DFT results

When orthorhombic Fe₄Ni [Fmmm] (+2% biaxial strain in the (001) plane) is calculated with PBEsol, the longest Ni bond length in the first coordination shell is 2.461 Å and the strain along the (001) plane normal is -1.627 %.

We ran PBEsol on monoclinic Ni₃Al₄ [C2/m] (-2% uniaxial strain along [010]) and found that its longest Ni bond length in the first coordination shell is 2.480 Å and its ⟨ε_⊥⟩ is 0.703 %.

We ran PBEsol on monoclinic Co₂Ni₂SiGe₃ [Pm] (-2% uniaxial strain along [010]) and found that its longest Ni bond length in the first coordination shell is 2.838 Å and its ⟨ε_⊥⟩ is 0.822 %.

We ran PBE on monoclinic Ag₄CuNiSn₂ [Pm] (-3.6% biaxial strain in the (001) plane) and found that its longest Ni bond length in the first coordination shell is 3.429 Å and its strain along the (001) plane normal is 6.914 %.

When orthorhombic Mn₂Fe₂PdNi₃ [Pmmm] (-0.75% uniaxial strain along [010]) is calculated with PBE, the longest Ni bond length in the first coordination shell is 2.688 Å and the ⟨ε_⊥⟩ is 0.280 %.

We ran PBEsol on orthorhombic MnCoPdNi [Pmm2] (+0.75% biaxial strain in the (100) plane) and found that its longest Ni bond length in the first coordination shell is 2.699 Å and its strain along the (100) plane normal is -0.446 %.

When monoclinic Pt₂PdNiSi₄ [Pm] (+1% uniaxial strain along [001]) is calculated with PBE, the longest Ni bond length in the first coordination shell is 2.893 Å and the ⟨ε_⊥⟩ is -0.342 %.

When orthorhombic CoPdNi₂ [Pmm2] (-2.4% biaxial strain in the (010) plane) is calculated with PBEsol, the longest Ni bond length in the first coordination shell is 2.564 Å and the strain along the (010) plane normal is 1.913 %.

We ran r²SCAN on NiCu5 [C2/m] (-1% biaxial strain in the (001) plane) and found that its longest Ni bond length in the first coordination shell is 2.526 Å and its strain along the (001) plane normal is 0.724 %.

We ran PBE on monoclinic NiPt₃GeSi₃ [Pm] (-2.4% biaxial strain in the (010) plane) and found that its longest Ni bond length in the first coordination shell is 2.950 Å and its strain along the (010) plane normal is 2.675 %.

When orthorhombic Mn₅NiSnGe [Amm2] is calculated with PBE, the longest Ni bond length in the first coordination shell is 2.808 Å.

When monoclinic Ni₃Zn₃Ge₂ [Pm] (+1% biaxial strain in the (001) plane) is calculated with PBEsol, the longest Ni bond length in the first coordination shell is 2.745 Å and the strain along the (001) plane normal is -1.198 %.

We ran PBEsol on Li2NiW2O8 [P-1] and found that its longest Ni bond length in the first coordination shell is 2.118 Å.

We ran PBEsol on monoclinic PtPdNi₂Si₄ [Pm] (+0.8% biaxial strain in the (001) plane) and found that its longest Ni bond length in the first coordination shell is 2.820 Å and its strain along the (001) plane normal is -0.785 %.

We ran PBE on D0a TaNi₃ (-2.4% uniaxial strain along [010]) and found that its longest Ni bond length in the first coordination shell is 2.705 Å and its ⟨ε_⊥⟩ is 0.661 %.

When orthorhombic nickel germanide is calculated with PBE, the longest Ni bond length in the first coordination shell is 2.814 Å.